Al4N3Cl3, 2D sheet / PBE (remark: doubtful) / EA 3.52 eV
lead monoxide (PbO), 2D sheet, uniaxial strain of +1.2% in the sheet plane, transverse to the shortest primitive vector / HSE03 / EA 1.79 eV
germanium monotelluride (GeTe), 2D sheet, ε_biax = -1.5% in plane / SCAN / EA 3.56 eV
AgP2BiTe6, 2D sheet / revPBE+D3(BJ) (remark: doubtful) / EA 3.72 eV
ZnCdCl4, 2D sheet, ε_biax = +1% in plane / r²SCAN / EA 3.64 eV
indium(II) selenide (InSe), 2D sheet / HSE06@PBE / EA 3.40 eV
Al6Se5S, 2D sheet, ε_biax = +2% in plane / LAK / EA 3.57 eV
platinum(IV) sulfide (PtS2), 2D sheet, at the lattice parameters of PtSe2 / PW91 / EA 4.86 eV
Mo4Se7S, sheet, +2% biaxial strain in its plane / PW91 (remark: doubtful) / EA 4.05 eV
platinum(IV) selenide (PtSe2), 2D sheet, at the lattice parameters of HfSe2 / PBE / EA 4.40 eV
SnTiZrS6, 2D sheet / LDA (remark: doubtful) / EA 5.77 eV
MoSeTe, sheet, -3% uniaxial strain along a shortest lattice vector / HSE06@PBE (remark: doubtful) / EA 3.09 eV
Mo3WSSe7, 2D sheet, ε_biax = -1% in plane / LAK (remark: doubtful) / EA 3.98 eV
MoSSe, 2D sheet, ε_biax = -3% in plane / r²SCAN / EA 3.91 eV
germanium monoselenide (GeSe), 2D sheet, ε_biax = -2% in plane / PBEsol / EA 3.38 eV
AlInCdS4, 2D sheet / PBE (remark: doubtful) / EA 4.32 eV
tin(II) sulfide (SnS), 2D sheet, +3.2% uniaxial strain along the shortest lattice vector / PBE (remark: doubtful: the k-points may have missed a band edge, or a crossing of bands) / EA 3.30 eV
gallium(II) selenide (GaSe), 2D sheet, at the lattice parameters of GaTe / PBE+D3 / EA 4.44 eV
TiHf2Se6, 2D sheet, -1% uniaxial strain along the shortest lattice vector / r²SCAN / EA 5.33 eV
molybdenum(IV) telluride (MoTe2), 2D sheet, ε_biax = +2.4% in plane / r²SCAN / EA 4.25 eV
MoWTe4, 2D sheet / LDA / EA 3.86 eV
tungsten disulphide (WS2), 2D sheet, ε_biax = -0.5% in plane / HSE06 / EA 3.69 eV
tin(IV) selenide (SnSe2), 2D sheet, at the lattice parameters of SnS2 / HSE06 / EA 4.88 eV
SnGeTe2, 2D sheet / HSEsol (remark: doubtful) / EA 3.19 eV
Sn2TiSe6, 2D sheet, +3% uniaxial strain along the shortest lattice vector / PBE / EA 5.69 eV
Bi5SbSe9, 2D sheet / PBEsol / EA 5.06 eV
Sn3ZrS8, 2D sheet / LDA / EA 6.18 eV
platinum ditelluride (PtTe2), 2D sheet, ε_biax = +1% in plane / revPBE / EA 3.99 eV
GeSb2Se2Te2, 2D sheet / HSE06 (remark: doubtful) / EA 4.79 eV
SnSSe, sheet / PBE (remark: doubtful) / EA 5.12 eV
molybdenum(IV) sulfide (MoS2), 2D sheet, +2% uniaxial strain along the shortest lattice vector / LDA / EA 4.69 eV
MoWS3Se, 2D sheet, uniaxial strain of -0.8% in the sheet plane, transverse to the shortest primitive vector / PBE0@PBE (remark: doubtful) / EA 3.52 eV